{"compound": "tetragonal IrO2", "space_group": "P42/mnm, No. 136", "system": "B hopping between interstitial positions, fastest direction: [001], at 1 bar B2H6 and 1 bar H2, dilute limit, compound formation neglected", "method": "PBEsol + harmonic transition-state theory on rescaled r2SCAN geometries and vibrations", "remark": "not checked against measurements; beyond the dilute limit, so only a formal value", "log10 of the permeability in atoms/(m s) (100 °C)": 9.0, "log10 of the permeability in atoms/(m s) (400 °C)": 17.2, "log10 of the permeability in atoms/(m s) (800 °C)": 21.2}
{"compound": "hydroxylated monoclinic HfO2(-111), with 2.3 terminal OH and 2.3 bridging OH per nm², then modified (OH replaced by F: 3.1 per nm²)", "system": "recoil ejection of F from the surface, kick along the outward normal to the F atom, which has 2 F-Hf bonds to the surface and lies 1.11 Å below the highest atom, 1.31 nm² cell at 0 K", "method": "r2SCAN molecular dynamics", "remark": "not checked against measurements; the fragment may still share charge with the slab where its flight was stopped; from the kinematics of one elastic head-on hit from behind, so not a sputtering threshold", "minimum He ion energy to give the threshold recoil [eV]": 14.4, "minimum Ne ion energy to give the threshold recoil [eV]": 8.28, "minimum Ar ion energy to give the threshold recoil [eV]": 9.46, "minimum Kr ion energy to give the threshold recoil [eV]": 13.7, "minimum Xe ion energy to give the threshold recoil [eV]": 18.7, "minimum electron energy to give the threshold recoil [keV]": 67.2}
{"compound": "non-crystalline Ga-Zn oxide of metal composition Ga:Zn = 5:1", "system": "O atom (bonded to 3 Ga; 3.92 Å from the defect) at an O vacancy holding one H (charge -1; as H on metal; the missing O was bonded to 3 Ga and 1 Zn; nearest metals Ga at 1.6 Å, Ga at 1.7 Å, Ga at 2.3 Å, Zn at 2.6 Å and Ga at 3.4 Å)", "method": "LAK on r2SCAN geometries", "remark": "such values missed their lab check; a learned potential made the glass; metals trap two of the electrons", "quadrupole coupling C_Q of ¹⁷O [MHz]": 4.71}
{"compound": "chlorinated α-Al2O3(0001) (5.1 terminal Cl/nm², 5.1 bridging OH/nm²)", "system": "surface Al atom (bonded to 3 O, and to N of the adsorbate; 2.2 Å below the adsorbate-free surface's top heavy atom) beside the adsorbed product of the step O-H* + Zr(NMe2)4 → O-Zr(NMe2)3* + HNMe2, 0.73 nm⁻² coverage", "method": "r2SCAN on r2SCAN+rVV10 geometries", "remark": "the product may have lower forms", "Bader charge of Al (ground state) [e]": 2.46, "Bader charge of Al (with the core hole, counting its charge) [e]": 2.91}
{"compound": "initially bare cubic TaN(100), then modified (added Cl: 7.8 per nm²)", "system": "recoil ejection of Cl from the surface, outermost Cl atom with 1 Cl-Ta bond to the surface, recoil along the outward surface normal, 0.77 nm² cell, 0 K", "method": "r2SCAN molecular dynamics", "remark": "not checked against measurements; r2SCAN probably overstates the slab's magnetism", "outward kinetic energy left to the Cl once it has escaped (estimated after a recoil of 4.227 eV) [eV]": 0.22, "outward kinetic energy left to the Cl once it has escaped (estimated after a recoil of 6.153 eV) [eV]": 2.03}
{"compound": "single Ar atom on a freestanding 1H-WSe2 monolayer with one Se vacancy in the top surface", "method": "r2SCAN+rVV10", "remark": "r2SCAN+rVV10 missed its lab check on the few such cases measured", "adsorption energy (in its physisorption well on the upper side, negative if bound) [eV]": -0.091}
{"compound": "wurtzite GaN", "system": "substitutional Cu impurity at the Ga site, neutral defect with 2 unpaired electrons, concentration 1 × 10²⁰ cm⁻³", "method": "r2SCAN + T-matrix and Boltzmann transport", "remark": "this method missed its lab check; leaves out scattering by the defect's spin or reorientation; rough, as its electronic state depends on the k-points", "lattice thermal conductivity at 300 K (perpendicular to c) [W/(m K)]": 114, "lattice thermal conductivity at 300 K (along c) [W/(m K)]": 125}
{"compound": "non-crystalline In-Zn oxide of metal composition In:Zn = 2:1", "system": "O atom (bonded to 1 In and 3 Zn; 3.54 Å from the defect) at interstitial H (charge +1; as a hydroxyl; nearest metals In at 2.6 Å, Zn at 2.6 Å, In at 2.7 Å, In at 2.7 Å and In at 3.0 Å)", "method": "DFT-r2SCAN", "remark": "not checked against measurements; a learned potential made the glass; includes a lasting rearrangement of the glass; without the cell's charged background, about 0.2 eV higher per unit of positive charge; with the core hole its sign may differ", "initial-state O 1s binding-energy shift (relative to its element's mean in the defect-free film) [eV]": 0.29, "initial-state O 1s binding-energy shift (relative to the same atom without the defect) [eV]": -0.01}